Compound, Symmetry, System, observed, Theory, Remark, Result
antifluorite Li2Se, -, "ε_biax = +1.5% in the (001) plane, all other strains zero", -, SevenNet-0 (machine-learned potential), -, "total energy per atom referenced to zero strain 2.078 meV/atom; average in-plane normal stress (+ tensile, − compressive) 1.156 GPa"
hexagonal diamond Si, -, "biaxial ε∥ = -3%, (10-10) plane", "Si (Fd-3m): smallest direct gap = 3.35 eV (298 K, unstrained, E0' transition at zone centre)", B3LYP, "doubtful: the step to a band edge, which was taken from another method's bands, may not hold here", theoretical minimum vertical band gap 1.855 eV
cubic LiAg7, Fm-3m, -, -, AM05, -, Hill-averaged Poisson ratio 0.333; longitudinal wave speed cL in a polycrystal 3.951 km/s; transverse elastic wave velocity in the polycrystal 1.979 km/s; ΘD (elastic) 259.4 K
tetragonal HfSiC2, P-4m2, "biaxial ε∥ = +1.5%, (001) plane", -, vdW-DF-C09, -, "total energy per atom referenced to zero strain 4.611 meV/atom; average in-plane normal stress (+ tensile, − compressive) 3.494 GPa"